crystal; case; method; remark; result
gas-phase abstraction reaction between Ir(Me-amd)(CO)2 and chlorine atoms producing Ir(CH3NC(CH3)NCH2)(CO)2 plus HCl; Me-amd: N,N'-dimethylacetamidinate; transition-state theory with Eckart tunneling on PW6B95-D3(BJ)//ωB97X-D3(BJ); "not checked against measurements; in ωB97M-V at 300 °C it's limited by collisions, so only an upper bound; overstated, as the saddle lies below the reactants; the pair may be trapped as a complex"; "common logarithm of the high-pressure limiting rate coefficient in cm³ molecule⁻¹ s⁻¹ at 100 °C -9.4; common logarithm of the high-pressure limiting rate coefficient in cm³ molecule⁻¹ s⁻¹ at 200 °C -9.4; common logarithm of the high-pressure limiting rate coefficient in cm³ molecule⁻¹ s⁻¹ at 300 °C -9.3; common logarithm of the high-pressure limiting rate coefficient in cm³ molecule⁻¹ s⁻¹ at 400 °C -9.3"
gas-phase ligand exchange SiH2I2 + Al(N(CH3)2)3 → SiHI2N(CH3)2 + AlH(N(CH3)2)2; -; transition-state theory with Eckart tunneling on r²SCAN-D4//ωB97X-D3(BJ); "not checked against measurements; part of the path wasn't followed, so the barrier may be higher; a far lower saddle may exist; overstated, as the saddle lies below the reactants"; "common logarithm of the high-pressure limiting rate coefficient in cm³ molecule⁻¹ s⁻¹ at 100 °C -15.1; common logarithm of the high-pressure limiting rate coefficient in cm³ molecule⁻¹ s⁻¹ at 200 °C -15.2; common logarithm of the high-pressure limiting rate coefficient in cm³ molecule⁻¹ s⁻¹ at 300 °C -15.3; common logarithm of the high-pressure limiting rate coefficient in cm³ molecule⁻¹ s⁻¹ at 400 °C -15.3"
gas-phase protolysis Ti(N(CH3)2)4 + (CH3)3CNH2 → Ti((CH3)3CNH)(N(CH3)2)3 + HN(CH3)2; -; transition-state theory with Eckart tunneling on PBE0-D3(BJ)//ωB97X-D3(BJ); the same calculation in ωB97M-V missed its lab check on rates; "common logarithm of the high-pressure limiting rate coefficient in cm³ molecule⁻¹ s⁻¹ at 100 °C -22.7; common logarithm of the high-pressure limiting rate coefficient in cm³ molecule⁻¹ s⁻¹ at 200 °C -21.4; common logarithm of the high-pressure limiting rate coefficient in cm³ molecule⁻¹ s⁻¹ at 300 °C -20.5; common logarithm of the high-pressure limiting rate coefficient in cm³ molecule⁻¹ s⁻¹ at 400 °C -19.8"
gas-phase protolysis TaH2(CH3O)Cp2 + CH3OH → TaH(CH3O)2Cp2 + H2; -; transition-state theory with Eckart tunneling on r²SCAN-D4//ωB97X-D3(BJ); "the same calculation in ωB97M-V missed its lab check on rates; part of the path wasn't followed, so the barrier may be higher"; "common logarithm of the high-pressure limiting rate coefficient in cm³ molecule⁻¹ s⁻¹ at 100 °C -23.1; common logarithm of the high-pressure limiting rate coefficient in cm³ molecule⁻¹ s⁻¹ at 200 °C -21.3; common logarithm of the high-pressure limiting rate coefficient in cm³ molecule⁻¹ s⁻¹ at 300 °C -20.1; common logarithm of the high-pressure limiting rate coefficient in cm³ molecule⁻¹ s⁻¹ at 400 °C -19.2"
protolytic elimination of HI from TaFI4 + HF to form TaF2I3 in the gas phase; -; transition-state theory with Eckart tunneling on PBE0-D3(BJ)//ωB97X-D3(BJ); the same calculation in ωB97M-V missed its lab check on rates; "common logarithm of the high-pressure limiting rate coefficient in cm³ molecule⁻¹ s⁻¹ at 100 °C -13.8; common logarithm of the high-pressure limiting rate coefficient in cm³ molecule⁻¹ s⁻¹ at 200 °C -13.6; common logarithm of the high-pressure limiting rate coefficient in cm³ molecule⁻¹ s⁻¹ at 300 °C -13.4; common logarithm of the high-pressure limiting rate coefficient in cm³ molecule⁻¹ s⁻¹ at 400 °C -13.3"
protolytic elimination of HBr from BBr2OH + H2O to form BBr(OH)2 in the gas phase; -; transition-state theory with Eckart tunneling on CCSD(T)//ωB97X-D3(BJ); "the same calculation in ωB97M-V missed its lab check on rates; its basis overbinds saddles with such heavy atoms, so the barrier is probably too low"; "common logarithm of the high-pressure limiting rate coefficient in cm³ molecule⁻¹ s⁻¹ at 100 °C -19.2; common logarithm of the high-pressure limiting rate coefficient in cm³ molecule⁻¹ s⁻¹ at 200 °C -18.1; common logarithm of the high-pressure limiting rate coefficient in cm³ molecule⁻¹ s⁻¹ at 300 °C -17.3; common logarithm of the high-pressure limiting rate coefficient in cm³ molecule⁻¹ s⁻¹ at 400 °C -16.7"
ligand redistribution HfHF3(g) + SiH4(g) → HfH2F2(g) + SiH3F(g); -; transition-state theory with Eckart tunneling on PBE0-D3(BJ)//ωB97X-D3(BJ); not checked against measurements; "common logarithm of the high-pressure limiting rate coefficient in cm³ molecule⁻¹ s⁻¹ at 100 °C -26.9; common logarithm of the high-pressure limiting rate coefficient in cm³ molecule⁻¹ s⁻¹ at 200 °C -24.0; common logarithm of the high-pressure limiting rate coefficient in cm³ molecule⁻¹ s⁻¹ at 300 °C -22.1; common logarithm of the high-pressure limiting rate coefficient in cm³ molecule⁻¹ s⁻¹ at 400 °C -20.8"
protolytic elimination of HCl from Ru(OH)Cl3 + H2O to form Ru(OH)2Cl2 in the gas phase; -; transition-state theory with Eckart tunneling on ωB97M-V//ωB97X-D3(BJ); this method missed its lab check on rates; "common logarithm of the high-pressure limiting rate coefficient in cm³ molecule⁻¹ s⁻¹ at 100 °C -14.4; common logarithm of the high-pressure limiting rate coefficient in cm³ molecule⁻¹ s⁻¹ at 200 °C -14.2; common logarithm of the high-pressure limiting rate coefficient in cm³ molecule⁻¹ s⁻¹ at 300 °C -14.1; common logarithm of the high-pressure limiting rate coefficient in cm³ molecule⁻¹ s⁻¹ at 400 °C -14.0"
the gas-phase abstraction CuCl + GeH3 → Cu + GeH3Cl; -; transition-state theory with Eckart tunneling on CCSD(T)//ωB97X-D3(BJ); "not checked against measurements; overstated, as the saddle lies below the reactants; its basis overbinds saddles with such heavy atoms, so the barrier is probably too low"; "common logarithm of the high-pressure limiting rate coefficient in cm³ molecule⁻¹ s⁻¹ at 100 °C -9.5; common logarithm of the high-pressure limiting rate coefficient in cm³ molecule⁻¹ s⁻¹ at 200 °C -9.8; common logarithm of the high-pressure limiting rate coefficient in cm³ molecule⁻¹ s⁻¹ at 300 °C -10.1; common logarithm of the high-pressure limiting rate coefficient in cm³ molecule⁻¹ s⁻¹ at 400 °C -10.4"
gas-phase protolysis Ru(C2H5)Cp(CO)2 + CH3CH2OH → Ru(CH3CH2O)Cp(CO)2 + C2H6; -; transition-state theory with Eckart tunneling on PBE0-D3(BJ)//ωB97X-D3(BJ); the same calculation in ωB97M-V missed its lab check on rates; "common logarithm of the high-pressure limiting rate coefficient in cm³ molecule⁻¹ s⁻¹ at 100 °C -42.6; common logarithm of the high-pressure limiting rate coefficient in cm³ molecule⁻¹ s⁻¹ at 200 °C -36.9; common logarithm of the high-pressure limiting rate coefficient in cm³ molecule⁻¹ s⁻¹ at 300 °C -33.1; common logarithm of the high-pressure limiting rate coefficient in cm³ molecule⁻¹ s⁻¹ at 400 °C -30.4"
the gas-phase oxidative addition Ir(hfac)(CO)2 + CH3CH2I → Ir(C2H5)(hfac)I(CO)2; hfac: hexafluoroacetylacetonate; transition-state theory with Eckart tunneling on PW6B95-D3(BJ)//ωB97X-D3(BJ); "the same calculation in ωB97M-V missed its lab check on rates; may be far slower at low pressure; backside and radical paths weren't searched"; "common logarithm of the high-pressure limiting rate coefficient in cm³ molecule⁻¹ s⁻¹ at 100 °C -34.4; common logarithm of the high-pressure limiting rate coefficient in cm³ molecule⁻¹ s⁻¹ at 200 °C -30.4; common logarithm of the high-pressure limiting rate coefficient in cm³ molecule⁻¹ s⁻¹ at 300 °C -27.7; common logarithm of the high-pressure limiting rate coefficient in cm³ molecule⁻¹ s⁻¹ at 400 °C -25.9"
ligand redistribution ZrHF3(g) + SiH4(g) → ZrH2F2(g) + SiH3F(g); -; transition-state theory with Eckart tunneling on PBE0-D3(BJ)//ωB97X-D3(BJ); not checked against measurements; "common logarithm of the high-pressure limiting rate coefficient in cm³ molecule⁻¹ s⁻¹ at 100 °C -26.7; common logarithm of the high-pressure limiting rate coefficient in cm³ molecule⁻¹ s⁻¹ at 200 °C -23.9; common logarithm of the high-pressure limiting rate coefficient in cm³ molecule⁻¹ s⁻¹ at 300 °C -22.0; common logarithm of the high-pressure limiting rate coefficient in cm³ molecule⁻¹ s⁻¹ at 400 °C -20.7"
gas-phase oxidative addition Rh(EtCp) + CH4 → RhH(EtCp)(CH3); -; transition-state theory with Eckart tunneling on PW6B95-D3(BJ)//ωB97X-D3(BJ); "the same calculation in ωB97M-V missed its lab check on rates; needs a change of spin, so may be far slower; may be far slower at low pressure; a path in another spin may be far faster"; "singlet-channel log₁₀[k∞(100 °C)/(cm³ molecule⁻¹ s⁻¹)] -15.3; singlet-channel log₁₀[k∞(200 °C)/(cm³ molecule⁻¹ s⁻¹)] -14.9; singlet-channel log₁₀[k∞(300 °C)/(cm³ molecule⁻¹ s⁻¹)] -14.6; singlet-channel log₁₀[k∞(400 °C)/(cm³ molecule⁻¹ s⁻¹)] -14.4"
gas-phase ligand exchange Rh(EtCp)(cod) + AlH3 → RhH(cod) + AlH2(EtCp); cod: 1,5-cyclooctadiene; transition-state theory with Eckart tunneling on ωB97M-V//ωB97X-D3(BJ); "not checked against measurements; in ωB97M-V at 300 °C it's limited by the products' separation, so only an upper bound; one step's saddle wasn't found in DFT"; "common logarithm of the high-pressure limiting rate coefficient in cm³ molecule⁻¹ s⁻¹ at 100 °C -24.1; common logarithm of the high-pressure limiting rate coefficient in cm³ molecule⁻¹ s⁻¹ at 200 °C -20.3; common logarithm of the high-pressure limiting rate coefficient in cm³ molecule⁻¹ s⁻¹ at 300 °C -17.8; common logarithm of the high-pressure limiting rate coefficient in cm³ molecule⁻¹ s⁻¹ at 400 °C -16.1"
reaction PtF6(g) + SiH3N(CH3)2(g) → Pt(N(CH3)2)F5(g) + SiH3F(g) (ligand exchange); -; transition-state theory with Eckart tunneling on r²SCAN-D4//ωB97X-D3(BJ); "not checked against measurements; in ωB97M-V at 300 °C it's limited by collisions, so only an upper bound; one step's saddle wasn't found in DFT; needs a change of spin, so may be far slower; overstated, as the saddle lies below the reactants; a path in another spin may be far faster; strong spin-orbit coupling is left out"; "log10 k_HPL (triplet pathway, T = 100 °C, k in cm³/molecule/s) -9.5; log10 k_HPL (triplet pathway, T = 200 °C, k in cm³/molecule/s) -9.5; log10 k_HPL (triplet pathway, T = 300 °C, k in cm³/molecule/s) -9.5; log10 k_HPL (triplet pathway, T = 400 °C, k in cm³/molecule/s) -9.4"
Al(CH3CH(CH3)O)(CH3)2(g) + CH3CH2OH(g) → Al(CH3CH(CH3)O)(CH3CH2O)(CH3)(g) + CH4(g); -; transition-state theory with Eckart tunneling on r²SCAN-D4//ωB97X-D3(BJ); "the same calculation in ωB97M-V missed its lab check on rates; overstated, as the saddle lies below the reactants"; "common logarithm of the high-pressure limiting rate coefficient in cm³ molecule⁻¹ s⁻¹ at 100 °C -11.7; common logarithm of the high-pressure limiting rate coefficient in cm³ molecule⁻¹ s⁻¹ at 200 °C -12.6; common logarithm of the high-pressure limiting rate coefficient in cm³ molecule⁻¹ s⁻¹ at 300 °C -13.2; common logarithm of the high-pressure limiting rate coefficient in cm³ molecule⁻¹ s⁻¹ at 400 °C -13.6"
the gas-phase reaction Hf(MeCp)2(CH3)2 + SiH3OSiOSiH3 → Hf(Si(CH3)(OSiH3)2)(MeCp)2(CH3); "second reactant: a molecular model of a twofold Si, which is a silylene; surface modeled: silica"; transition-state theory with Eckart tunneling on r²SCAN-D4//ωB97X-D3(BJ); "not checked against measurements; overstated, as the saddle lies below the reactants"; "common logarithm of the high-pressure limiting rate coefficient in cm³ molecule⁻¹ s⁻¹ at 100 °C -14.4; common logarithm of the high-pressure limiting rate coefficient in cm³ molecule⁻¹ s⁻¹ at 200 °C -14.9; common logarithm of the high-pressure limiting rate coefficient in cm³ molecule⁻¹ s⁻¹ at 300 °C -15.2; common logarithm of the high-pressure limiting rate coefficient in cm³ molecule⁻¹ s⁻¹ at 400 °C -15.4"
protolytic elimination of H2 from GeH4 + HBr to form GeH3Br in the gas phase; -; transition-state theory with Eckart tunneling on PW6B95-D3(BJ)//ωB97X-D3(BJ); the same calculation in ωB97M-V missed its lab check on rates; "common logarithm of the high-pressure limiting rate coefficient in cm³ molecule⁻¹ s⁻¹ at 100 °C -33.3; common logarithm of the high-pressure limiting rate coefficient in cm³ molecule⁻¹ s⁻¹ at 200 °C -28.7; common logarithm of the high-pressure limiting rate coefficient in cm³ molecule⁻¹ s⁻¹ at 300 °C -25.7; common logarithm of the high-pressure limiting rate coefficient in cm³ molecule⁻¹ s⁻¹ at 400 °C -23.5"
gas-phase abstraction Rh(EtCp)(chd) + CH3 → Rh(cyclo[C(CH2CH2)CHCHCHCH])(chd) + CH4; chd: 1,3-cyclohexadiene; transition-state theory with Eckart tunneling on PBE0-D3(BJ)//ωB97X-D3(BJ); not checked against measurements; "common logarithm of the high-pressure limiting rate coefficient in cm³ molecule⁻¹ s⁻¹ at 100 °C -18.5; common logarithm of the high-pressure limiting rate coefficient in cm³ molecule⁻¹ s⁻¹ at 200 °C -17.6; common logarithm of the high-pressure limiting rate coefficient in cm³ molecule⁻¹ s⁻¹ at 300 °C -16.9; common logarithm of the high-pressure limiting rate coefficient in cm³ molecule⁻¹ s⁻¹ at 400 °C -16.4"
the gas-phase ligand exchange SnH2Cl2 + BH3 → SnH3Cl + BH2Cl; -; transition-state theory with Eckart tunneling on PBE0-D3(BJ)//ωB97X-D3(BJ); "not checked against measurements; overstated, as the saddle lies below the reactants"; "common logarithm of the high-pressure limiting rate coefficient in cm³ molecule⁻¹ s⁻¹ at 100 °C -11.7; common logarithm of the high-pressure limiting rate coefficient in cm³ molecule⁻¹ s⁻¹ at 200 °C -12.0; common logarithm of the high-pressure limiting rate coefficient in cm³ molecule⁻¹ s⁻¹ at 300 °C -12.2; common logarithm of the high-pressure limiting rate coefficient in cm³ molecule⁻¹ s⁻¹ at 400 °C -12.3"
the gas-phase ligand exchange AlH2Cl + SiH4 → AlH3 + SiH3Cl; -; transition-state theory with Eckart tunneling on PW6B95-D3(BJ)//ωB97X-D3(BJ); not checked against measurements; "common logarithm of the high-pressure limiting rate coefficient in cm³ molecule⁻¹ s⁻¹ at 100 °C -22.8; common logarithm of the high-pressure limiting rate coefficient in cm³ molecule⁻¹ s⁻¹ at 200 °C -20.6; common logarithm of the high-pressure limiting rate coefficient in cm³ molecule⁻¹ s⁻¹ at 300 °C -19.2; common logarithm of the high-pressure limiting rate coefficient in cm³ molecule⁻¹ s⁻¹ at 400 °C -18.1"
ligand redistribution ScBr3(g) + SiCl4(g) → ScBr2Cl(g) + SiBrCl3(g); -; transition-state theory with Eckart tunneling on r²SCAN-D4//ωB97X-D3(BJ); not checked against measurements; "common logarithm of the high-pressure limiting rate coefficient in cm³ molecule⁻¹ s⁻¹ at 100 °C -21.1; common logarithm of the high-pressure limiting rate coefficient in cm³ molecule⁻¹ s⁻¹ at 200 °C -19.7; common logarithm of the high-pressure limiting rate coefficient in cm³ molecule⁻¹ s⁻¹ at 300 °C -18.9; common logarithm of the high-pressure limiting rate coefficient in cm³ molecule⁻¹ s⁻¹ at 400 °C -18.2"
protolytic elimination of HCl from MoHCl4 + H2 to form MoH2Cl3 in the gas phase; -; transition-state theory with Eckart tunneling on ωB97M-V//ωB97X-D3(BJ); "this method missed its lab check on rates; a lower saddle may exist"; "common logarithm of the high-pressure limiting rate coefficient in cm³ molecule⁻¹ s⁻¹ at 100 °C -25.6; common logarithm of the high-pressure limiting rate coefficient in cm³ molecule⁻¹ s⁻¹ at 200 °C -22.8; common logarithm of the high-pressure limiting rate coefficient in cm³ molecule⁻¹ s⁻¹ at 300 °C -20.9; common logarithm of the high-pressure limiting rate coefficient in cm³ molecule⁻¹ s⁻¹ at 400 °C -19.5"
the gas-phase ligand exchange WH(CH3)5 + AlH3 → WH2(CH3)4 + AlH2(CH3); -; transition-state theory with Eckart tunneling on r²SCAN-D4//ωB97X-D3(BJ); "not checked against measurements; in ωB97M-V at 300 °C it's limited by collisions, so only an upper bound; overstated, as the saddle lies below the reactants; the pair may be trapped as a complex"; "common logarithm of the high-pressure limiting rate coefficient in cm³ molecule⁻¹ s⁻¹ at 100 °C -9.4; common logarithm of the high-pressure limiting rate coefficient in cm³ molecule⁻¹ s⁻¹ at 200 °C -9.3; common logarithm of the high-pressure limiting rate coefficient in cm³ molecule⁻¹ s⁻¹ at 300 °C -9.3; common logarithm of the high-pressure limiting rate coefficient in cm³ molecule⁻¹ s⁻¹ at 400 °C -9.2"
the gas-phase reaction Ru(dmpd)2 + SiH(NH2)3 → RuH(dmpd) + Si(NH2)3(CH(C(CH2)(CH3))2); "second reactant: a molecular model of a hydride on nitride; surface modeled: silicon nitride; dmpd: 2,4-dimethylpentadienyl"; transition-state theory with Eckart tunneling on PBE0-D3(BJ)//ωB97X-D3(BJ); "not checked against measurements; another of the model's groups binds in the highest saddle, which may lie too low"; "common logarithm of the high-pressure limiting rate coefficient in cm³ molecule⁻¹ s⁻¹ at 100 °C -40.1; common logarithm of the high-pressure limiting rate coefficient in cm³ molecule⁻¹ s⁻¹ at 200 °C -33.6; common logarithm of the high-pressure limiting rate coefficient in cm³ molecule⁻¹ s⁻¹ at 300 °C -30.4; common logarithm of the high-pressure limiting rate coefficient in cm³ molecule⁻¹ s⁻¹ at 400 °C -28.2"
protolytic elimination of HF from PtF6 + HI to form PtF5I in the gas phase; -; transition-state theory with Eckart tunneling on r²SCAN-D4//ωB97X-D3(BJ); "the same calculation in ωB97M-V missed its lab check on rates; in ωB97M-V at 300 °C it's limited by collisions, so only an upper bound; one step's saddle wasn't found in DFT; overstated, as the saddle lies below the reactants; strong spin-orbit coupling is left out"; "common logarithm of the high-pressure limiting rate coefficient in cm³ molecule⁻¹ s⁻¹ at 100 °C -9.6; common logarithm of the high-pressure limiting rate coefficient in cm³ molecule⁻¹ s⁻¹ at 200 °C -9.6; common logarithm of the high-pressure limiting rate coefficient in cm³ molecule⁻¹ s⁻¹ at 300 °C -9.5; common logarithm of the high-pressure limiting rate coefficient in cm³ molecule⁻¹ s⁻¹ at 400 °C -9.5"
gas-phase conversion of Ti(CH3CH(CH3)O)4 to Ti(CH3CH(CH3)O)3(SiH3) by SiH4 with elimination of CH3CH(CH3)OH; -; transition-state theory with Eckart tunneling on ωB97M-V//ωB97X-D3(BJ); not checked against measurements; "common logarithm of the high-pressure limiting rate coefficient in cm³ molecule⁻¹ s⁻¹ at 100 °C -36.0; common logarithm of the high-pressure limiting rate coefficient in cm³ molecule⁻¹ s⁻¹ at 200 °C -31.2; common logarithm of the high-pressure limiting rate coefficient in cm³ molecule⁻¹ s⁻¹ at 300 °C -28.0; common logarithm of the high-pressure limiting rate coefficient in cm³ molecule⁻¹ s⁻¹ at 400 °C -25.8"
ligand redistribution SnH3Cl(g) + BH3(g) → SnH4(g) + BH2Cl(g); -; transition-state theory with Eckart tunneling on CCSD(T)//ωB97X-D3(BJ); "not checked against measurements; overstated, as the saddle lies below the reactants; its basis overbinds saddles with such heavy atoms, so the barrier is probably too low"; "common logarithm of the high-pressure limiting rate coefficient in cm³ molecule⁻¹ s⁻¹ at 100 °C -14.5; common logarithm of the high-pressure limiting rate coefficient in cm³ molecule⁻¹ s⁻¹ at 200 °C -14.1; common logarithm of the high-pressure limiting rate coefficient in cm³ molecule⁻¹ s⁻¹ at 300 °C -13.9; common logarithm of the high-pressure limiting rate coefficient in cm³ molecule⁻¹ s⁻¹ at 400 °C -13.7"
ligand redistribution WOF4(g) + SiH2Cl2(g) → WH(O)F3(g) + SiHCl2F(g); -; transition-state theory with Eckart tunneling on CCSD(T)//ωB97X-D3(BJ) (ωB97X-V for some structures); "not checked against measurements; its basis overbinds saddles with such heavy atoms, so the barrier is probably too low"; "common logarithm of the high-pressure limiting rate coefficient in cm³ molecule⁻¹ s⁻¹ at 100 °C -25.4; common logarithm of the high-pressure limiting rate coefficient in cm³ molecule⁻¹ s⁻¹ at 200 °C -23.1; common logarithm of the high-pressure limiting rate coefficient in cm³ molecule⁻¹ s⁻¹ at 300 °C -21.7; common logarithm of the high-pressure limiting rate coefficient in cm³ molecule⁻¹ s⁻¹ at 400 °C -20.6"
ligand redistribution Pt(CH2CHCH2)2(g) + GeH4(g) → PtH(CH2CHCH2)(g) + GeH3CH2CHCH2(g); -; transition-state theory with Eckart tunneling on r²SCAN-D4//ωB97X-D3(BJ); not checked against measurements; "common logarithm of the high-pressure limiting rate coefficient in cm³ molecule⁻¹ s⁻¹ at 100 °C -23.8; common logarithm of the high-pressure limiting rate coefficient in cm³ molecule⁻¹ s⁻¹ at 200 °C -21.5; common logarithm of the high-pressure limiting rate coefficient in cm³ molecule⁻¹ s⁻¹ at 300 °C -20.1; common logarithm of the high-pressure limiting rate coefficient in cm³ molecule⁻¹ s⁻¹ at 400 °C -19.0"
ligand redistribution RuOF4(g) + Al(CH3)2Cl(g) → RuOClF3(g) + Al(CH3)2F(g); -; transition-state theory with Eckart tunneling on CCSD(T)//ωB97X-D3(BJ); "not checked against measurements; overstated, as the saddle lies below the reactants; its basis overbinds saddles with such heavy atoms, so the barrier is probably too low"; "common logarithm of the high-pressure limiting rate coefficient in cm³ molecule⁻¹ s⁻¹ at 100 °C -9.8; common logarithm of the high-pressure limiting rate coefficient in cm³ molecule⁻¹ s⁻¹ at 200 °C -10.6; common logarithm of the high-pressure limiting rate coefficient in cm³ molecule⁻¹ s⁻¹ at 300 °C -11.3; common logarithm of the high-pressure limiting rate coefficient in cm³ molecule⁻¹ s⁻¹ at 400 °C -11.8"
protolytic elimination of CH4 from SiCl(CH3)3 + HI to form SiClI(CH3)2 in the gas phase; -; transition-state theory with Eckart tunneling on PW6B95-D3(BJ)//ωB97X-D3(BJ); the same calculation in ωB97M-V missed its lab check on rates; "common logarithm of the high-pressure limiting rate coefficient in cm³ molecule⁻¹ s⁻¹ at 100 °C -33.2; common logarithm of the high-pressure limiting rate coefficient in cm³ molecule⁻¹ s⁻¹ at 200 °C -29.1; common logarithm of the high-pressure limiting rate coefficient in cm³ molecule⁻¹ s⁻¹ at 300 °C -26.3; common logarithm of the high-pressure limiting rate coefficient in cm³ molecule⁻¹ s⁻¹ at 400 °C -24.4"